RhSbS (P213): calculated and measured properties

Lattice constant a: measured: 6.027 Å (pyrite type, 298 K, ordered) | calculated: HSE06 6.018 Å; r2SCAN 6.066 Å
Density: measured: 7.79 g/cm³ (pyrite type, 298 K, ordered, X-ray density) | calculated: HSE06+D3 8.1 g/cm³; r2SCAN+D4 7.72 g/cm³; r2SCAN+rVV10 7.71 g/cm³; r2SCAN 7.63 g/cm³; HSE06 7.815 g/cm³